the reaction Al(N(CH3)2)3* + Ti(CH3)Cl3* → Al(N(CH3)2)3Cl* + Ti(CH3)Cl2* on Al-terminated Al3Ti(110); rev-vdW-DF2; TS Ti···Cl distance (bond cleavage) 3.16 angstrom; Al–Cl distance in the transition state, forming bond 2.79 angstrom; magnitude of the imaginary vibrational wavenumber at the saddle point, slab kept rigid 137 cm^-1; net atomic Bader charges summed over the adsorbate in the transition state -2.22 e; zero-point energy correction to the forward activation energy -0.01 eV